amorphous Al2O3 with 7.2 OH/nm², reaction [C4H12NSi]* + Mo(MeCp)(CO)2(NO) → [C4H12NSi]Mo(MeCp)(CO)(NO)* + CO (Mo(MeCp)(CO)2(NO) = dicarbonyl(methylcyclopentadienyl)(nitrosyl)molybdenum) at a full inhibitor layer of bis(dimethylamino)dimethylsilane (bound by SiMe2(NMe2)2 + H* → SiC4H12N* + C2H7N; 1.8 per nm²), 1.11 nm² cell, gas at 10 Pa / transition-state theory on optB88-vdW//r²SCAN+rVV10 (remark: not checked against measurements; an unconfirmed saddle; one patch of a glass that a learned potential made; the slab has a lower form; with estimated vibrations) / Arrhenius parameter Ea for the rate constant from the adsorbed state at 250 °C 1.95 eV / lg(k/s⁻¹) for the reaction starting from the adsorbed state, 250 °C -7.5 / lg(k_rev/s⁻¹), T = 250 °C 5.9 / log10 of the reactive sticking probability at 250 °C -18.4
clean Mo(110), reaction InCp → In* + C5H5* (InCp = (cyclopentadienyl)indium), 1.12 nm² cell, gas at 10 Pa / transition-state theory on rev-vdW-DF2//r²SCAN+rVV10 (remark: this method missed its lab check on sticking probabilities; a higher saddle may lie on the way; the adsorbed molecule has a nearly broken bond) / Arrhenius parameter Ea for the rate constant from the adsorbed state at 250 °C 0.06 eV / lg(k/s⁻¹) for the reaction starting from the adsorbed state, 250 °C 12.2
amorphous HfO2 with 6.7 OH/nm², reaction [C4H9S]* + MoCl5 → Cl* + [C4H9S]MoCl4 at a full inhibitor layer of butanethiol (bound by BuSH + OH* → C4H9S* + H2O; 3.3 per nm²), 1.19 nm² cell, gas at 10 Pa / transition-state theory on HSE06-D3(BJ)//r²SCAN+rVV10 (remark: not checked against measurements; an unconfirmed saddle; one patch of a glass that a learned potential made; with estimated vibrations) / Arrhenius parameter Ea for the rate constant from the adsorbed state at 400 °C 0.48 eV / lg(k/s⁻¹) for the reaction starting from the adsorbed state, 400 °C 9.6 / log10 of the reactive sticking probability at 400 °C 0.0
amorphous SiO2 with 4.1 OH per nm², reaction Mo(CO)6 → Mo(CO)5* + CO at a full inhibitor layer of 1,3-dimethylimidazol-2-ylidene (bound by IMe + H* → C5H9N2*; 0.7 per nm²), 1.45 nm² cell, gas at 10 Pa / transition-state theory on r²SCAN+rVV10 (remark: not checked against measurements; an unconfirmed saddle; one patch of a glass that a learned potential made; the slab has a lower form; with estimated vibrations) / Arrhenius parameter Ea for the rate constant from the adsorbed state at 250 °C 1.10 eV / log10 A (s⁻¹), reaction from the adsorbed state, 250 °C 12.4 / lg(k/s⁻¹) for the reaction starting from the adsorbed state, 250 °C 1.8 / lg(k_rev/s⁻¹), T = 250 °C 5.0 / log10 of the reactive sticking probability at 250 °C -9.4
clean (100)-oriented TiN surface, reaction MoCl5 → MoCl5* (between the inhibitors) at a full inhibitor layer of aniline (bound by aniline → C6H6N* + ½ H2; 4.5 per nm²), 1.78 nm² cell, gas at 10 Pa / transition-state theory on optB88-vdW//r²SCAN+rVV10 (remark: not checked against measurements; from a constrained structure, not a true saddle; its electronic state is in doubt; the adsorbed precursor is ionized, so this holds only at about one per cell; the top may be a constrained point on the way into the layer; with estimated vibrations) / Arrhenius parameter Ea for the rate constant from the adsorbed state at 400 °C 1.43 eV / lg(k/s⁻¹) for the reaction starting from the adsorbed state, 400 °C 1.5 / log10 of the one-way (forward) rate per site in s⁻¹ at 400 °C, with no reverse reaction -3.6
clean Ru(0001), reaction Ta(NtBu)(NMe2)3 → Ta(NtBu)(NMe2)2* + NMe2* (Ta(NtBu)(NMe2)3 = (tert-butylimido)tris(dimethylamido)tantalum) at a full inhibitor layer of aniline (bound by aniline → C6H6N* + ½ H2; 1.9 per nm²), less one molecule per cell,, 1.57 nm² cell, gas at 10 Pa / transition-state theory on optB88-vdW//r²SCAN+rVV10 (remark: not checked against measurements; with estimated vibrations) / Arrhenius parameter Ea for the rate constant from the adsorbed state at 250 °C 1.10 eV / lg(k/s⁻¹) for the reaction starting from the adsorbed state, 250 °C 2.5 / lg(k_rev/s⁻¹), T = 250 °C 8.7 / log10 of the one-way (forward) rate per site in s⁻¹ at 250 °C, with no reverse reaction 2.5
AlN(0001) with 0.75 ML NH2 + 0.25 ML NH3 on the surface Al atoms, reaction N-H* + MoOF4 → N-MoOF3* + HF, 1.00 nm² cell, gas at 10 Pa / transition-state theory on r²SCAN+rVV10 (remark: this method missed its lab check on sticking probabilities; an unconfirmed saddle; includes a surface proton's move; other bonds change too; the polar slab has an unscreened field; the saddle may be that of another motion; with estimated vibrations) / Arrhenius parameter Ea for the rate constant from the adsorbed state at 250 °C 0.79 eV / log10 A (s⁻¹), reaction from the adsorbed state, 250 °C 14.6 / lg(k/s⁻¹) for the reaction starting from the adsorbed state, 250 °C 7.0
amorphous Si3N4 film surface with NH2 and NH site densities of 4.3 and 4.3 nm⁻², respectively, reaction N-H* + Ru(tmm)(CO)3 → N-Ru(CO)3(tmm·H)* (Ru(tmm)(CO)3 = tricarbonyl(trimethylenemethane)ruthenium) at a full inhibitor layer of benzoic acid (bound by PhCOOH + NH2* → C7H5O2* + NH3; 4.3 per nm²), 1.16 nm² cell, gas at 10 Pa / transition-state theory on rev-vdW-DF2//r²SCAN+rVV10 (remark: not checked against measurements; from a constrained structure, not a true saddle; its edge-sharing tetrahedra may be unusually reactive; one patch of a glass that a learned potential made; the slab has a lower form; with estimated vibrations) / Arrhenius parameter Ea for the rate constant from the adsorbed state at 250 °C 5.07 eV / lg(k/s⁻¹) for the reaction starting from the adsorbed state, 250 °C -35.6 / log10 of the reactive sticking probability at 250 °C -50.0
bare W(110), reaction MoCl5 → MoCl4* + Cl* at a full inhibitor layer of 1-hexyne (bound by BuCCH → C6H9* + ½ H2; 5.4 per nm²), 1.48 nm² cell, gas at 10 Pa / transition-state theory on rev-vdW-DF2//r²SCAN+rVV10 (remark: not checked against measurements; an unconfirmed saddle; the adsorbed precursor is ionized, so this holds only at about one per cell; the top may be a constrained point on the way into the layer; with estimated vibrations) / Arrhenius parameter Ea for the rate constant from the adsorbed state at 400 °C 1.77 eV / lg(k/s⁻¹) for the reaction starting from the adsorbed state, 400 °C -1.8 / log10 of the one-way (forward) rate per site in s⁻¹ at 400 °C, with no reverse reaction -8.6
bare Cu(111), reaction HfCp(NMe2)3 → C11H22HfN3* + H* (by C-H scission; HfCp(NMe2)3 = (cyclopentadienyl)tris(dimethylamido)hafnium) at a full inhibitor layer of methanesulfonic acid (bound by MeSO3H → CH3SO3* + ½ H2; 5.4 per nm²), less one molecule per cell,, 1.48 nm² cell, gas at 10 Pa / transition-state theory on r²SCAN+rVV10 (remark: not checked against measurements; an unconfirmed saddle; the inhibitors move aside, over an unknown barrier; the reference layer relaxed to a lower form; with estimated vibrations) / Arrhenius parameter Ea for the rate constant from the adsorbed state at 250 °C 0.49 eV / log10 A (s⁻¹), reaction from the adsorbed state, 250 °C 12.7 / lg(k/s⁻¹) for the reaction starting from the adsorbed state, 250 °C 8.0 / lg(k_rev/s⁻¹), T = 250 °C 3.9 / log10 of the reactive sticking probability at 250 °C -3.9
hydroxylated monoclinic ZrO2(-111) with 4.5 bridging OH nm⁻², reaction HfCp2Cl2 → Hf(C5H5)2Cl* + Cl* (HfCp2Cl2 = dichlorobis(cyclopentadienyl)hafnium), 1.33 nm² cell, gas at 10 Pa / transition-state theory on ωB97M-V//r²SCAN+rVV10 (remark: r2SCAN+rVV10 missed its lab check on sticking probabilities; includes a rearrangement of the surface) / Arrhenius parameter Ea for the rate constant from the adsorbed state at 250 °C 0.06 eV / lg(k/s⁻¹) for the reaction starting from the adsorbed state, 250 °C 11.8 / log10 of the one-way (forward) rate per site in s⁻¹ at 250 °C, with no reverse reaction 4.1